Crystal, Method, Breaking Ru-C bond distance at the TS [Å], Magnitude of the imaginary frequency at the transition state in the rigid-slab approximation [cm⁻¹], Bader charge on the adsorbate in the transition state (net) [e], ZPVE correction to the forward barrier height [eV]
reaction Ru(cyclo[C(CH2)CHCHCHCH])(MeCp)* → Ru(MeCp)* + cyclo[C(CH2)CHCHCHCH]* on Ru(0001), rev-vdW-DF2, 2.47, 59, -0.35, 0.00